Calculated properties

baddeleyite-type HfO₂, W–Lu complex (W_{Hf}–Lu_{Hf}), charge -1, spin 1, about C1 symmetry, nucleus: O with 1 W at 1.99 Å, 1 Hf at 2.03 Å and 1 Lu at 2.27 Å, 1.99 Å from the atom with the most spin by r2SCAN on HSE06 geometries (remark: in a test radical the isotropic part was over 25% off the all-electron value) -> isotropic hyperfine interaction with the oxygen-17 nucleus -3.39 MHz, electron–nuclear dipolar coupling constant T for ¹⁷O (A∥ = A_iso + 2T) -2.45 MHz